Within RPBE on r²SCAN geometries, Mg in solid solution in purple plague (AuAl<sub>2</sub>) in Fm-3m (rich limits set by the pure elements or spontaneous vacancies, ignoring other compounds) (remark: the same calculation in r2SCAN missed its lab check) is found to have an Au-rich equilibrium activation enthalpy of diffusion via V_Al, with its most stable site as the zero of energy of 1.74 eV and an equilibrium activation energy for diffusion by the Al vacancy mechanism, relative to its most stable site (Al-rich limit) of 2.37 eV.
Mg in solid solution in platinum dialuminide (PtAl<sub>2</sub>) in Fm-3m (rich limits set by the pure elements or spontaneous vacancies, ignoring other compounds) was studied in RPBE on r²SCAN geometries (remark: the same calculation in r2SCAN missed its lab check), where its Pt-rich equilibrium activation enthalpy of diffusion via V_Al, with its most stable site as the zero of energy equals 1.59 eV and its equilibrium activation energy for diffusion by the Al vacancy mechanism, relative to its most stable site (Al-rich limit) equals 2.91 eV.
Within RPBE on r²SCAN geometries, dissolved Cu in RhAl in Pm-3m (rich limits set by the pure elements or spontaneous vacancies, ignoring other compounds) (remark: the same calculation in r2SCAN missed its lab check) is found to have a Rh-rich equilibrium activation enthalpy of diffusion via V_Al, with its most stable site as the zero of energy of 2.27 eV and an equilibrium activation energy for diffusion by the Al vacancy mechanism, relative to its most stable site (Al-rich limit) of 4.69 eV.
Sb in solid solution in titanium trialuminide (TiAl<sub>3</sub>) in I4/mmm (rich limits set by the pure elements or spontaneous vacancies, ignoring other compounds) was studied in r2SCAN (remark: this method missed its lab check; this route is in doubt), where its Ti-rich equilibrium activation enthalpy of diffusion via V_Al, with its most stable site as the zero of energy equals 2.65 eV and its equilibrium activation energy for diffusion by the Al vacancy mechanism, relative to its most stable site (Al-rich limit) equals 3.23 eV.
Dissolved Bi in NiAl in Pm-3m (rich limits set by the pure elements or spontaneous vacancies, ignoring other compounds) was studied in RPBE on r²SCAN geometries (remark: the same calculation in r2SCAN missed its lab check; this route is in doubt), where its Ni-rich equilibrium activation enthalpy of diffusion via V_Al, with its most stable site as the zero of energy equals 2.09 eV and its equilibrium activation energy for diffusion by the Al vacancy mechanism, relative to its most stable site (Al-rich limit) equals 3.13 eV.
Dissolved Si in NbAl3 in I4/mmm (rich limits set by the pure elements or spontaneous vacancies, ignoring other compounds) was studied in optB86b-vdW on r²SCAN geometries (remark: the same calculation in r2SCAN missed its lab check), where its Nb-rich equilibrium activation enthalpy of diffusion via V_Al, with its most stable site as the zero of energy equals 2.35 eV and its equilibrium activation energy for diffusion by the Al vacancy mechanism, relative to its most stable site (Al-rich limit) equals 2.91 eV.
Zr in solid solution in scandium trialuminide (Al<sub>3</sub>Sc) in Pm-3m (rich limits set by the pure elements or spontaneous vacancies, ignoring other compounds) was studied in optB86b-vdW on r²SCAN geometries (remark: the same calculation in r2SCAN missed its lab check; this route is in doubt), where its equilibrium activation energy for diffusion by the Al vacancy mechanism, relative to its most stable site (Al-rich limit) equals 5.45 eV and its Sc-rich equilibrium activation enthalpy of diffusion via V_Al, with its most stable site as the zero of energy equals 2.25 eV.